At the PET-OMat-S (machine-learned potential) level, Co3Ni2Si10 (space group I4/mmm) shows a frequency of the lowest Γ-point optical mode (negative values denote imaginary frequencies) of 85.13 cm^-1.
According to DFT-LDA, rutile tin dioxide (space group P42/mnm) (+3% biaxial strain in the (001) plane, other dimensions held) (remark: doubtful) has a frequency of the lowest Γ-point optical mode (negative values denote imaginary frequencies) of 138.3 cm^-1.
According to PET-OMat-S (machine-learned potential), Zr2Rh (space group I4/mcm) (-2.25% biaxial strain in the (001) plane, other dimensions held) has a frequency of the lowest Γ-point optical mode (negative values denote imaginary frequencies) of 68.06 cm^-1.
At the EAM (force field) level, Fe4Co5Ni (space group Cmmm) shows a frequency of the lowest Γ-point optical mode (negative values denote imaginary frequencies) of -47.03 cm^-1.
According to DFT (PBE), Li3Zn (space group Fm-3m) has a frequency of the lowest Γ-point optical mode (negative values denote imaginary frequencies) of 173.2 cm^-1.
At the DFT (PBE) level, CoGa2 (space group P4/mmm) shows a frequency of the lowest Γ-point optical mode (negative values denote imaginary frequencies) of 108.4 cm^-1.
According to DFT-LDA, CaF2-type nickel disilicide (-1% uniaxial strain along [111]) has a frequency of the lowest Γ-point optical mode (negative values denote imaginary frequencies) of 314.3 cm^-1.
According to DFT (PBEsol), LaTeCl (space group P4/nmm) (-1.2% uniaxial strain along [110]) has a frequency of the lowest Γ-point optical mode (negative values denote imaginary frequencies) of 60.99 cm^-1.
At the PET-MAD-S 1.6 (machine-learned potential) level, lanthanum yttrium oxide (space group P3m1) shows a frequency of the lowest Γ-point optical mode (negative values denote imaginary frequencies) of 106.8 cm^-1.
At the DFT (PBE) level, MgHgSeTe (space group P3m1) shows a frequency of the lowest Γ-point optical mode (negative values denote imaginary frequencies) of 31.67 cm^-1.
According to PET-MAD-S 1.6 (machine-learned potential), tetragonal WO3 (space group P4/ncc) has a frequency of the lowest Γ-point optical mode (negative values denote imaginary frequencies) of -98.84 cm^-1.
According to PET-MAD-S 1.6 (machine-learned potential), Ti6NbN7 (space group R-3m) has a frequency of the lowest Γ-point optical mode (negative values denote imaginary frequencies) of 95.97 cm^-1.
According to MACE-MPA-0 (machine-learned potential), Au2ZnSnTe4 (space group I-42m) has a frequency of the lowest Γ-point optical mode (negative values denote imaginary frequencies) of 24.07 cm^-1.
At the MACE-MPA-0+D3(BJ) (machine-learned potential) level, titanium orthosilicate (space group P2) shows a frequency of the lowest Γ-point optical mode (negative values denote imaginary frequencies) of -80.82 cm^-1.
At the PET-OMat-S (machine-learned potential) level, Al2CTe (space group R3m) (+3% shear strain between [1-100] and [0001]) shows a frequency of the lowest Γ-point optical mode (negative values denote imaginary frequencies) of 107.4 cm^-1.
According to PET-OMAD-S (machine-learned potential), InGa2SbBi2 (space group P3m1) has a frequency of the lowest Γ-point optical mode (negative values denote imaginary frequencies) of 23.04 cm^-1.
According to DFT (PBEsol), zirconium disulfide (space group P42/nmc) has a frequency of the lowest Γ-point optical mode (negative values denote imaginary frequencies) of -47.78 cm^-1.
At the EAM (force field) level, Fe5Pd4Pt (space group P4/mmm) shows a frequency of the lowest Γ-point optical mode (negative values denote imaginary frequencies) of 46.20 cm^-1.
According to DFT (PBEsol), CSi2N4 (space group P21/m) (-1% uniaxial strain along [010]) has a frequency of the lowest Γ-point optical mode (negative values denote imaginary frequencies) of 119.1 cm^-1.
At the DFT-LDA level, GaAl2As3 (space group Imm2) shows a frequency of the lowest Γ-point optical mode (negative values denote imaginary frequencies) of 82.48 cm^-1.
According to rigid-ion Morse (force field), MgZn6O7 (space group C2/m) has a frequency of the lowest Γ-point optical mode (negative values denote imaginary frequencies) of 143.2 cm^-1.
According to SevenNet-0 (machine-learned potential), Cu2AlGaO4 (space group P-3m1) has a frequency of the lowest Γ-point optical mode (negative values denote imaginary frequencies) of 51.20 cm^-1.
At the PBE+D3 level, ordered Cd0.5Hg0.5Te (space group P-4m2) shows a frequency of the lowest Γ-point optical mode (negative values denote imaginary frequencies) of 23.03 cm^-1.
At the EAM (force field) level, hexagonal close-packed silver (+1.2% biaxial strain in the (10-10) plane) shows a frequency of the lowest Γ-point optical mode (negative values denote imaginary frequencies) of 71.29 cm^-1.